* BCaNRu (No. 129), (100) surface, slab thickness = 3.6 Å: DFT-r2SCAN vacuum work function 3.05 eV
* Sb2SnSr2 (No. 127), (100) surface, slab thickness = 8.2 Å: DFT-r2SCAN density of states within about 0.2 eV of the Fermi energy 0.522 states/eV per atom
* Ga2In2SSe3 (No. 1), Va_Se^{0} (site 4 of 6), pure-element reservoirs, 32-atom supercell: rVV10 E_form 2.09 eV
* GaMnRh2 (No. 225), (110) surface, slab thickness = 10.6 Å: DFT-HSE06 calculated bandgap 0.00 eV